Simulation summary

Formula, Space group, System, Functional, Remark, Result
anatase TiO2, I41/amd, "Al on Ti's site next to interstitial H, charge +1, spin 1/2, about Cs symmetry", HSE06, "a lower, rearranged state exists", net spin on all the Al atoms -0.01 electrons; net spin on all the H atoms 0.00 electrons; net spin on all the O atoms 1.05 electrons; net spin on all the Ti atoms -0.04 electrons
protolytic cleavage of a ligand from RhF6 by HN(CH3)2 yielding Rh(N(CH3)2)F5 and HF in the gas phase, -, -, ωB97M-V//ωB97X-D3(BJ), -, "Eckart tunneling factor at the highest transition state (100 °C, quartet path) 1; Eckart tunneling factor at the highest transition state (200 °C, quartet path) 1; Eckart tunneling factor at the highest transition state (300 °C, quartet path) 1; Eckart tunneling factor at the highest transition state (400 °C, quartet path) 1"
amorphous In-Zn oxide (In:Zn = 1:2), -, "O atom (bonded to 2 In and 1 Zn; 3.02 Å from the defect) at an O vacancy (charge +2; the missing O was bonded to 2 In and 2 Zn; nearest metals Zn at 2.2 Å, In at 2.5 Å, In at 2.6 Å, Zn at 2.7 Å and Zn at 3.1 Å)", HSE06 on r2SCAN geometries, such values missed their lab check; a learned potential made the glass, quadrupole coupling C_Q of ¹⁷O 4.65 MHz
β-Ga2O3, C2/m, "Pd on Ga's site, octahedral Ga site, charge +1, no free-carrier scattering, 1e20 defects/cm³, averaged over directions", r2SCAN + T-matrix and Boltzmann transport, this method missed its lab check on dopants that give free carriers; the defect's scattering is probably a little low, lattice thermal conductivity at 300 K (with only the defect's force-constant change) 17.7 W/(m K)
"free-standing La2O3 (10-10) thin film of 5 cation layers (hexagonal, P-3m1)", -, "clean slab, indexed to a 3.9 × 3.9 × 6.1 Å bulk cell", r2SCAN+rVV10, not checked against measurements, surface stress along the cell's 3.93 Å edge (positive if tensile) 3.48 N/m; surface stress perpendicular to the cell's 3.93 Å edge (positive if tensile) -0.81 N/m; magnitude of the shear surface stress along the cell's 3.93 Å edge 0.36 N/m
pristine GaAs (110) facet, -, "surface Ga atom (bonded to 3 As, and to C of the adsorbate; 0.1 Å below the adsorbate-free surface's top heavy atom) beside the adsorbed product of the step AlMe3 → AlMe2* + Me*, surface coverage 0.74 nm⁻²", r2SCAN on r2SCAN+rVV10 geometries, the product may have lower forms, "Bader charge of Ga (ground state) 0.90 e; Bader charge of Ga (with the core hole, counting its charge) 0.89 e"
α-Al2O3, R-3c, "N on O's site next to Zn on Al's site, charge 0, spin 1, about C1 symmetry, nucleus: Zn with 5 O at 1.91 to 2.22 Å and 1 N at 2.28 Å, part of the defect, 2.28 Å from the atom with the most spin", r2SCAN on HSE06 geometries, the isotropic part lacks core polarization, isotropic ⁶⁷Zn hyperfine coupling a -12.2 MHz; axial ⁶⁷Zn hyperfine coupling b (A∥ = a + 2b) 3.60 MHz
"clean GaAs(110), strained by −3.0% in its plane", -, "neutral In atom on Ga's site, 1.27 nm² cell", RPBE//r2SCAN+rVV10, r2SCAN+rVV10 missed its lab check, segregation energy from the sixth atomic layer to the top atomic layer (negative if favourable) -0.27 eV; segregation energy from the sixth atomic layer to the second atomic layer (negative if favourable) -0.19 eV; segregation energy from the sixth atomic layer to the third atomic layer (negative if favourable) 0.00 eV; segregation energy from the sixth atomic layer to the fourth atomic layer (negative if favourable) -0.02 eV
a shorted capacitor of wurtzite Al0.67Sc0.33N (0001) between W(110) electrodes, -, "8 cation planes thick, ordered alloy with zigzag chains of the rarer cation, bcc W strained to fit the film, abrupt single-domain model, with 1 N added for each outermost cation at its top interface", LDA on r2SCAN+rVV10 geometries, not checked against measurements; an electrode reconstructed, difference between the polarities in the two interfaces' mean electron barrier (polarized up minus down) -0.30 eV; energy difference between the polarities (polarized up minus down) -2.48 J/m²
reconstructed clean β-Si3N4(0001), -, "one impact of a neutral 50 eV Ar atom, impact along the surface normal, aimed at 0.1 Å from the centre of the broadest gap between the top-lying atoms, b = 0.24 Å relative to N 1.7 Å below the top and b = 1.54 Å relative to Si 1.9 Å below the top, slab at 0 K, at the peak of the force on the projectile", r2SCAN+rVV10 on r2SCAN geometries, "not checked against measurements; one trajectory, not a mean", potential energy (relative to the slab at rest and the projectile far away) 12.34 eV
interstitial Ag in amorphous Zn2SiO4, -, "in charge state -1, E_F = (E_VBM + E_CBM)/2, averaged over the most favourable site per cell", r2SCAN, not checked against measurements; a learned potential made the glass, solution energy (against bulk Ag) 2.70 eV; solution energy (against a free Ag atom) -0.18 eV
O2 as a molecular interstitial in an amorphous oxide with cation composition Ga:Zn = 2:1, -, "0 charge state, spin-triplet O2 molecule, neither O coordinated to a metal", r2SCAN, a learned potential made the glass, "highest harmonic wavenumber of the defect's atoms, with the host held 1577 cm-1; mean Bader charge of that O -0.04 e"
bare Ti(0001), -, "C atom (in C4MoO4; bonded to O and Mo, and to 3 Ti of the surface; one of 3 alike) of reacted Mo(CO)6 (split into C4MoO4 (on Ti), C (on Ti), O (on Ti) and CO (on Ti)), coverage 0.84 per nm²", RPBE ΔSCF on r2SCAN+rVV10 geometries, not checked against measurements; other products may be lower, "core-level C 1s binding-energy shift (relative to C bonded to O and Mo in gaseous hexacarbonylmolybdenum, after adding the adsorbate-free surface's work function) -4.71 eV"
IGZO, P2/m, "gallium-site silicon complexed with a vacancy on the gallium sublattice, ordered-cation model, N↑ − N↓ equivalent to 1 μB at q = +1 and 0 μB at q = 0", HSE06, "one charge is never the lowest (negative U); the carrier changes its orbital on the way; such barriers missed their lab check, and real ones can be far lower", classical capture barrier from the configuration-coordinate curves (electron capture at charge +1) 0.00 eV; Marcus capture barrier (electron capture at charge +1) 0.00 eV; Marcus capture barrier (hole capture at charge 0) 0.00 eV
Pca2_1 ZrO2 (101) slab in vacuum (8 cation layers), -, "P along c, 2 F⁻ adsorbed on the P+ surface and 2 F substituting for O on the P− surface per 37 Å²", r2SCAN+rVV10, not checked against measurements; the bare film is only metastable, "change in ionisation energy from the bare film (from the bulk band edge, mean of both faces) -0.01 eV"
polar orthorhombic (Pca21) Hf0.5Zr0.5O2 with Ce on 12.5% of the cation sites, -, "(001) film at 0% biaxial strain, one quasi-random Hf14Zr14Ce4O64 cell, uniform polarization reversal with oxygen crossing the cation planes, through Pbcm", HSE06 on r2SCAN+rVV10 geometries, -, theoretical band gap (at the transition state) 3.81 eV
Ru, "P6_3/mmc, no. 194", "Cu-Cl complex (substitutional Cu and off-center substitutional Cl on two Ru sites), separated by 3.68 Å, their lattice sites by 4.27 Å, 3 host atoms adjacent to both, 3 Ru around Cl, 96-site supercell", r2SCAN, -, change in the relaxation volume on pairing 0.3 Å³; largest displacement of a host atom 0.08 Å; Bader charge of Cu 0.06 e; shortest Cu-Ru distance 2.65 Å; displacement of Cu off the lattice site 0.00 Å; Bader charge of Cl -0.46 e
gas-phase dissociation PCl2(OtBu) → PCl2 + OtBu, -, -, CCSD(T)//ωB97X-D3(BJ), not checked against measurements, bond dissociation energy at 0 K 3.76 eV
Mg-doped zincblende AlN (6.25% cation substitution) with charge-compensating vacancies on 2.08% of the N sites, -, "0 GPa, Al45Mg3N47 quasirandom supercell, single configuration", PBEsol, not checked against measurements, energy relative to the wurtzite phase 41.4 meV per formula unit
MgAl2O4 with an amorphous structure, -, "reaction Mg-O + HF → Mg-F + H-O of one molecule with one Mg-O bond, single 1.96 Å bond chosen for low E_TS, 5 O around the attacked Mg, 2 Al and 1 Mg around the leaving O, whose other bonds make 109° and 133° with this one", r2SCAN+rVV10, a learned potential made the glass; other bonds change too; the attacked bond doesn't fully break, zero-point correction to the reaction energy (from the free gas and the empty glass) 0.11 eV
osmium, P6_3/mmc, Sb in solid solution, optB86b-vdW on r2SCAN geometries, the same calculation in r2SCAN missed its lab check on differences between solutes, "equilibrium activation energy of diffusion by vacancies, from its most stable site 5.70 eV"
amorphous oxide with a metal composition of In:Ga:Zn = 1:1:4, -, "Zn atom (bonded to 4 O; 2.60 Å from the defect) at an O vacancy holding two H (charge 0; as two H on metals; the missing O was bonded to 1 In, 1 Ga and 2 Zn; nearest metals Ga at 1.8 Å, Zn at 2.1 Å, In at 2.4 Å, Zn at 2.6 Å and Ga at 3.3 Å)", LAK on r2SCAN geometries, such values missed their lab check; a learned potential made the glass, quadrupole coupling C_Q of ⁶⁷Zn -18.5 MHz
gaseous SiCl3(OH), -, name: trichloro(hydroxy)silane, G0W0@ωB97X-D3(BJ)//ωB97X-D3(BJ), -, "binding energy of occupied level 7 (counted from the highest, with levels of like energy grouped) 15.4 eV; binding energy of occupied level 8 (counted from the highest, with levels of like energy grouped) 15.4 eV; binding energy of occupied level 9 (counted from the highest, with levels of like energy grouped) 17.1 eV; binding energy of occupied level 10 (counted from the highest, with levels of like energy grouped) 19.8 eV"
pre-reactive complex for the protonolysis reaction GeH(OH)3 + H2O → Ge(OH)4 + H2 in the gas phase, -, multiplicity: singlet, ωB97X-D3(BJ), -, Ge-H distance (bond that the reaction breaks) 1.52 Å; Ge-H Mayer bond order (bond that the reaction breaks) 0.95; H-O distance (bond that the reaction breaks) 0.98 Å; H-O Mayer bond order (bond that the reaction breaks) 0.97; Ge-O distance (bond that the reaction forms) 3.46 Å; Ge-O Mayer bond order (bond that the reaction forms) 0.03
gaseous Ga(EtCp)Me2, -, name: (ethylcyclopentadienyl)dimethylgallium, binary-encounter-Bethe (BEB) theory on G0W0 levels//ωB97X-D3(BJ), not checked against measurements, "electron-impact ionization rate coefficient (Maxwellian electrons, kT = 2 eV) 1.1e-15 m³/s; electron-impact ionization rate coefficient (Maxwellian electrons, kT = 3 eV) 7.3e-15 m³/s; electron-impact ionization rate coefficient (Maxwellian electrons, kT = 5 eV) 4.2e-14 m³/s; electron-impact ionization rate coefficient (Maxwellian electrons, kT = 10 eV) 2e-13 m³/s"
"substitutionally Zr-doped MgZnO2 (Pmc21, 6.25% of Mg sites, 1.3×10²¹ cm⁻³)", -, "atomically ordered alloy, neutral dopants on a regular lattice, r2SCAN cell of the dopant-free crystal", r2SCAN, the same calculation in HSE06 missed its lab check, change from spin-orbit coupling in the optical effective mass (undoped host with as many electrons in rigid bands) 0.0 %
amorphous ZrSiO4, -, "reaction Zr-O + NH3 → Zr-NH2 + H-O of one molecule with one Zr-O bond, at one 2.24 Å bond picked as typical, with the attacked Zr bonded to 6 O, and the leaving O to 1 Si and 2 Zr at angles of 106° and 129° to the bond", rev-vdW-DF2 on r2SCAN+rVV10 geometries, "barely checked against measurements; a learned potential made the glass; other bonds change too; probably about 0.2 eV too low, to judge by coupled cluster on molecules; the search is unsure in glasses with a metal; the attacked bond doesn't fully break", transition-state energy (relative to the free gas and the empty glass) 2.42 eV
"fluorinated ZnO(10-10) surface of wurtzite, 11.9 F per nm²", -, "C atom (bonded to 3 H and C) of intact adsorbed EtSH, surface coverage 0.75 nm⁻²", PBEsol ΔSCF on r2SCAN+rVV10 geometries, "not checked against measurements; the surface is metastable, as it has a lower form; a bond of the surface opens", core-level C 1s binding-energy shift (relative to C bonded to 3 H and C in gaseous EtSH) 0.39 eV
"Tl-doped InGaZnO4 (R3m, 25% of Zn sites substituted, 3.1×10²¹ cm⁻³)", -, "Ga and Zn ordered into separate layers, periodic impurities in the neutral charge state, lattice vectors from r2SCAN before doping, SOC off", TASK on r2SCAN geometries, not checked against measurements; its carriers are neither clearly free nor bound, mean energy of the minority-spin Tl s level in the conduction band (above the valence band edge) 3.39 eV; bottom of the minority-spin Tl s level in the conduction band (above the valence band edge) 2.52 eV; top of the minority-spin Tl s level in the conduction band (above the valence band edge) 3.69 eV; filling of the minority-spin Tl s level in the conduction band 18 %; share on Tl of the minority-spin Tl s level in the conduction band 38 %
"MoI4(ads) → MoI3(ads) + I(ads) on MoSi2(112) (tetragonal, Si termination, H precoverage 7.3 nm⁻²)", -, 1.24 nm² surface supercell, r2SCAN+rVV10//rev-vdW-DF2, "the same calculation in rev-vdW-DF2 missed its lab check on clean surfaces' barriers; the surface itself rearranges; the layer rearranges into a higher form than its reference, and a lower one may exist; it may split as it lands", activation barrier from the adsorbed reactant 0.25 eV
RuO4 adsorbed on bare In0.5Ga0.5As(110), -, "coverage 0.69 per nm², intact", rev-vdW-DF2//r2SCAN+rVV10, the same calculation in r2SCAN+rVV10 missed its lab check; the alloy is an ordered stand-in; a bond of the surface opens, adsorption energy (negative if bound) -2.33 eV
bimolecular gas-phase exchange InCl3 + SiF4 → InCl2F + SiClF3, -, -, transition-state theory with Eckart tunneling on PW6B95-D3(BJ)//ωB97X-D3(BJ), "not checked against measurements; part of the path wasn't followed, so the barrier may be higher", "log10 of the rate constant in cm³ molecule⁻¹ s⁻¹ (100 °C, high-pressure limit) -23.8; log10 of the rate constant in cm³ molecule⁻¹ s⁻¹ (200 °C, high-pressure limit) -21.0; log10 of the rate constant in cm³ molecule⁻¹ s⁻¹ (300 °C, high-pressure limit) -19.7; log10 of the rate constant in cm³ molecule⁻¹ s⁻¹ (400 °C, high-pressure limit) -18.8"